Calculated properties

We ran r2SCAN+rVV10 on a P4mm BaTiO3(001) slab between two RuO2-terminated SrRuO3(001) electrodes held at the same potential (13 cation planes thick, ending in BaO, cubic perovskite SrRuO3 strained to fit the film, abrupt single-domain model, at the interface that the polarization points away from) (remark: not checked against measurements) and found that its vertical distance between the outermost film cations and the electrode's surface plane is 2.05 Å, its first-layer buckling of the electrode is 0.08 Å, its areal charge density σ of the nearer electrode half from Bader analysis is -1.20 e/nm², its average net charge on the film's outermost oxygen atoms from Bader analysis is -1.18 e and its maximum protrusion of film oxygen beyond the film's outermost cations is 0.01 Å.
We ran r²SCAN on C on Si's site next to interstitial O in 4H-SiC [P63mc] (4H polytype, charge 0, C1 symmetry, local vibrational mode: the 4th highest of 6, mostly of atoms other than the defect's O and C, in a phonon gap) (remark: its lab check passed, but had no case like this) and found that its harmonic isotopic shift Δν relative to ¹²C on ¹³C labeling of the defect's C atom is -2.5 1/cm.
When an F atom (bonded to Mo; accepting an H bond from O; F-Mo 1.89 Å; one of 4 alike) of intact adsorbed MoF6 on a-Al2O3 functionalized with OH at 7.2 groups/nm² (areal coverage of 0.90 per square nanometer) is calculated with PBEsol ΔSCF on r2SCAN+rVV10 geometries (remark: not checked against measurements; one small patch, and a learned potential made the glass; the surface is metastable, as it has a lower form; includes a rearrangement of the slab; at best metastable, as a reacted form is lower; a bond of the surface opens), the ΔBE(F 1s) vs. F bonded to Mo in MoF6(g) is -3.06 eV.
We ran r2SCAN+rVV10 on r2SCAN geometries on Ga_i in a-SiN:H ([H] = 20 at.%) (Fermi energy at midgap) (remark: not checked against measurements; the glass is a bond-switching model; the guest binds to a flaw of the glass in some cells) and found that its preferred charge state is 1 e.
When a dangling bond of C3≡Si• type near the SiO2/4H-SiC(1-100) interface (0.2 Å into the 4H-SiC from interface 1, total charge 0, reaction: Si• + H2 → Si-H + H) is calculated with RPBE (remark: one path at one site in one model; the end was held apart, and is no minimum; the same calculation in HSE06 missed its lab check), the final-state energy on the reaction path, measured from the unreacted neutral dangling bond and isolated H2 is 1.32 eV.
We ran rev-vdW-DF2//r2SCAN+rVV10 on the etch reaction Mo(s) + 3 Hacac(g) → Mo(acac)3(g) + 1.5 H2(g) of Mo(s) [Im-3m] (remark: only r2SCAN+rVV10 has a lab check's verdict) and found that its ΔE_overall per atom removed is -0.34 eV.
When the Co adatom defect in free-standing monolayer MoSe2 (2H phase) is calculated with rev-vdW-DF2, the stable charge state at midgap Fermi level is 0.00 e.
We ran PBEsol on HSE06 geometries on a nitrogen-on-oxygen substitution adjacent to a copper interstitial in alpha-quartz SiO2 [P3_221] (charge +1, spin 1/2, about C1 symmetry, nucleus: Cu with 1 N at 1.82 Å and 3 O at 1.93 to 2.31 Å, part of the defect and with the most spin) (remark: transition-metal guests' couplings missed their lab check; the orbital term is left out, and may be large) and found that its axial hyperfine parameter b of copper-63 (A∥ = a_iso + 2b) is 178 MHz.